First-principles data

With HSE06, we obtain for O_i in an m-HfO2(010) stack between TiN(001) electrodes with 7.5 O/nm² in excess (in m-HfO2, 5.5 Å from the electrode surface plane at interface 1, areal density 9.4×10¹³ cm⁻²) (remark: one site in one model) a charge state at the electrode's Fermi level of -2 e, a number of Bader electrons that the electrode gains from the defect of -0.76, a length of the O atom's shortest bond, to Hf of 2.030 Å and a Bader charge of the O atom of -1.34 e.